formula & space group & system & theory & remark & result \\
\hline
EtCOOH adsorbed on bare Si(100), with buckled dimers (p(2×2)) & - & coverage 0.85 per nm², intact & r2SCAN+rVV10 & this method missed its lab check & adsorption energy, defined as E(adsorbate/surface) − E(surface) − E(free adsorbate) -1.67 eV \\
the gas-phase dissociative ionization e⁻ + MoCl2(NCMe) → MoCl2 + MeCN⁺ + 2 e⁻ & - & NCMe: acetonitrile & PBE0-D3(BJ)//ωB97X-D3(BJ) & not checked against measurements & thermodynamic energy threshold E_thr at 0 K 13.58 eV \\
SiBr2(CH3)2/W(110) & - & - & detailed balance with unit sticking on optB88-vdW//rev-vdW-DF2 & the same calculation in rev-vdW-DF2 missed its lab check on binding energies & log10(k_des/s⁻¹) at 200 °C 7.2; log10(k_des/s⁻¹) at 300 °C 8.7; log10(k_des/s⁻¹) at 400 °C 9.8 \\
bare TiN(100) surface versus an amorphous SiO2 surface with 4.1 OH per nm² & - & initial uptake of tricarbonyl(1,3-cyclohexadiene)ruthenium after the inhibitor acetylacetone (enol) (100 Pa; a layer with a one-molecule gap in each cell wherever it stays), partial pressure of the precursor: 10 Pa & transition-state theory on r2SCAN+rVV10 (no better than guessing on published processes) & this method missed its lab check on sticking probabilities; first steps on ideal surfaces, not a film's selectivity; one patch of a glass that a learned potential made; the limits are for a further step that takes 1 s or no time; the slab has a lower form; this approach missed its lab check on selectivity; uptake on SiO2 may be too low; uptake on TiN(100) may be too low & lower-bound log₁₀ uptake-rate ratio, TiN(100)/SiO2, at 150 °C -17.9; lower-bound log₁₀ uptake-rate ratio, TiN(100)/SiO2, at 250 °C -14.5; lower-bound log₁₀ uptake-rate ratio, TiN(100)/SiO2, at 350 °C -12.2; upper-bound log10 uptake-rate ratio TiN(100)/SiO2 at 150 °C -10.1; upper-bound log10 uptake-rate ratio TiN(100)/SiO2 at 250 °C -5.8; upper-bound log10 uptake-rate ratio TiN(100)/SiO2 at 350 °C -5.1 \\
unsupported ultrathin film of rutile-phase TiO2 (P42/mnm) consisting of 3 cation planes parallel to (100) & - & unpassivated & PBEsol on r2SCAN+rVV10 geometries & not checked against measurements & specific surface energy (mean of both faces) 0.93 J m⁻²; magnitude of the vacuum-level step across the film 0.00 eV \\
ALD surface step MoCl4* + B* → MoCl3* + BCl* on Mo(110) with 23.2 nm⁻² of preadsorbed B & - & cell cross-section 1.12 nm^2 & r2SCAN+rVV10//rev-vdW-DF2 & the same calculation in rev-vdW-DF2 missed its lab check on clean surfaces' barriers; the barrier may be too high, as the path starts above the reactants' lowest state & TS energy shift, covered minus clean surface, gas-referenced 1.48 eV \\
interstitial-type H defect near the boundary of non-crystalline Al2O3 on non-crystalline InGaZn4O7 & - & 3.9 Å from interface 1 in a-Al2O3, bonded to 1 O for q = +1 and to 2 Al for q = -1 & HSE06 & one site in one model; this method missed its lab check & isotropic 1H hyperfine parameter at the most spin-polarized atom in charge state 0 804.9 MHz \\
gas-phase negative ion formation via e⁻ + SiH2(NCO) → SiH(NCO)⁻ + H & - & - & PBE0-D3(BJ)//ωB97X-D3(BJ) & not checked against measurements & thermodynamic energy threshold E_thr at 0 K 1.28 eV \\
amorphous indium gallium zinc oxide with an atomic ratio of In:Ga:Zn = 1:1:2 & - & In atom (bonded to 6 O; 3.89 Å from the defect) at an O vacancy (charge 0; the missing O was bonded to 2 In and 2 Zn; nearest metals Zn at 1.7 Å, In at 2.0 Å, In at 2.1 Å, Zn at 2.4 Å and In at 3.2 Å) & r2SCAN & such values missed their lab check, which had only other elements; a learned potential made the glass & QCC C_Q for In-115 218 MHz; electric field gradient asymmetry parameter 0.83 \\
the gas-phase abstraction TiCl4 + SiCl3 → TiCl3 + SiCl4 & - & - & transition-state theory with Eckart tunneling on r2SCAN-D4//ωB97X-D3(BJ) & not checked against measurements; overstated, as the saddle lies below the reactants & log10 of the high-pressure-limit rate constant (cm³ molecule⁻¹ s⁻¹) at 100 °C -15.7; log10 of the high-pressure-limit rate constant (cm³ molecule⁻¹ s⁻¹) at 200 °C -15.6; log10 of the high-pressure-limit rate constant (cm³ molecule⁻¹ s⁻¹) at 300 °C -15.5; log10 of the high-pressure-limit rate constant (cm³ molecule⁻¹ s⁻¹) at 400 °C -15.4 \\
trititanium aluminide (Ti3Al) & P63/mmc, No. 194 & random substitution of aluminum by titanium, 25% of Al sites, equivalent to 6.2 per 100 total lattice sites & PBEsol & - & root-mean-square displacement of atoms from their ideal lattice positions 0.03 Å; largest principal strain against the perfect crystal at equal volume (in any cell, uncertain by up to 2 points) 0.3 % \\
gas-phase ion-pair formation e⁻ + Si(OMe)3(O2CH) → Si(OMe)2(O2CH)⁺ + OCH3⁻ + e⁻ & - & - & PBE0-D3(BJ)//ωB97X-D3(BJ) & not checked against measurements & thermodynamic energy threshold E_thr at 0 K 9.41 eV \\
product complex (PC) for the ligand exchange NbI5(g) + Zn(C2H5)2(g) → Nb(C2H5)I4(g) + Zn(C2H5)I(g) & - & in the singlet electronic state & PW6B95-D3(BJ)//ωB97X-D3(BJ) & not checked against measurements & ΔH_298 with respect to the isolated reactants -135.9 kJ/mol \\
silicon nitride wet-etch step in which aqueous H3O⁺ breaks the Si-N bond of the model cluster Si(NH2)2(OH)-NH2 by acid hydrolysis & - & 3 additional explicit H₂O, etchant at 1 mol L⁻¹, associative reaction path & ωB97M-V/C-PCM//B3LYP-D4 & this method missed its lab check; a structure keeps a stray imaginary mode & G_rel of the 1st intermediate (adduct, T = 25 °C, referenced to separated reactants) -28.0 kJ/mol \\
gas-phase reaction Ta(N(CH3)2)5 → Ta(CH3NCH2)(N(CH3)2)3 + HN(CH3)2 & - & - & RPBE//PBE0-D3(BJ) & not checked against measurements & reaction enthalpy at 298 K 17.2 kJ/mol \\
a free-standing (110) film of 8 cation layers cut from monoclinic (P21/c) Hf0.5Zr0.5O2 & - & Hf and Zr in alternate planes, 1×2 cell, bare & r2SCAN+rVV10 & not checked against measurements; the k-mesh can miss a band edge & ionization potential (IP) at the face with the higher vacuum level 5.97 eV; surface ionization potential on the side where the vacuum level lies lower 5.93 eV; electron affinity (EA) at the higher-vacuum-level face 1.84 eV; electron affinity Eea of the termination with the lower vacuum energy 1.80 eV; calculated Eg (counting any surface states) 4.13 eV \\